Al-B-Zr-O glass (cation ratio Al:B:Zr = 50:45:5) by r2SCAN+rVV10 (remark: a learned potential made the glass) -> density 2.79 g/cm3
amorphous Zr69B31 by r²SCAN (remark: a learned potential made the glass) -> density 6.174 g/cm3, ⟨CN⟩ 11.42, mean bond length 2.914 Å, formation energy per atom -0.221 eV/atom
molybdenum-tungsten-nitrogen glass (47 at.% Mo, 20 at.% W and 33 at.% N) by r²SCAN (remark: a learned potential made the glass; this method failed its lab check) -> thermal conductivity (electron + phonon) at 100 K 1.74 W m⁻¹ K⁻¹, thermal conductivity (electron + phonon) at 150 K 2.48 W m⁻¹ K⁻¹, thermal conductivity (electron + phonon) at 200 K 3.19 W m⁻¹ K⁻¹, thermal conductivity (electron + phonon) at 250 K 3.90 W m⁻¹ K⁻¹, thermal conductivity (electron + phonon) at 400 K 6.01 W m⁻¹ K⁻¹, thermal conductivity (electron + phonon) at 500 K 7.46 W m⁻¹ K⁻¹
amorphous B36Ge34Si30 oxide by r2SCAN+rVV10 (remark: a learned potential made the glass; this method failed its lab check; its conductivities tend to be low) -> k$_{AF}$ (T = 100 K) 0.345 W m⁻¹ K⁻¹, k$_{AF}$ (T = 150 K) 0.435 W m⁻¹ K⁻¹, k$_{AF}$ (T = 200 K) 0.492 W m⁻¹ K⁻¹, k$_{AF}$ (T = 250 K) 0.532 W m⁻¹ K⁻¹, k$_{AF}$ (T = 400 K) 0.607 W m⁻¹ K⁻¹, k$_{AF}$ (T = 500 K) 0.637 W m⁻¹ K⁻¹
Al-Ta-O glass (cation ratio Al:Ta = 60:40) by r2SCAN+rVV10 (remark: a learned potential made the glass) -> density 5.40 g/cm3
Si-Ca-O glass (cation ratio Si:Ca = 71:29) by r2SCAN with HSE06's shift (remark: a learned potential made the glass) -> calculated Tauc optical gap 6.438 eV, real part of the refractive index at 633 nm 1.567
amorphous Ge37Te34Se29 by r²SCAN (remark: a learned potential made the glass) -> static dielectric constant 17.569
amorphous As34In6Se60 by r2SCAN+rVV10 (remark: a learned potential made the glass) -> phonon heat capacity C$_v$(100 K) in the harmonic approximation 0.222 kJ/(kg K), phonon heat capacity C$_v$(150 K) in the harmonic approximation 0.263 kJ/(kg K), phonon heat capacity C$_v$(200 K) in the harmonic approximation 0.282 kJ/(kg K), phonon heat capacity C$_v$(250 K) in the harmonic approximation 0.292 kJ/(kg K), phonon heat capacity C$_v$(300 K) in the harmonic approximation 0.298 kJ/(kg K), phonon heat capacity C$_v$(400 K) in the harmonic approximation 0.304 kJ/(kg K)